Formula & Case & Theory & Transition-state interatomic distance of the H–Ge bond made in the reaction [Å] & Transition-state interatomic distance of the P–Ge bond made in the reaction [Å] & Transition-state interatomic distance of the P–H bond broken in the reaction [Å] & Lower bound on the imaginary mode frequency at the first-order saddle point [cm^-1] \\
\hline
otherwise clean Ge(001)-2×1 & reaction PHC(CH3)3* → PC(CH3)3* + H* (decomposition of an adsorbed fragment; the group's H moves to a surface Ge atom that is bonded to its site, and its P atom bonds to a surface Ge atom that is bonded to its site) at neighbouring atoms of two dimers in one row (Ge-PHC(CH3)3 and Ge-H), 2.56 nm² cell & r2SCAN+rVV10 & 1.63 & 2.63 & 1.97 & 545 \\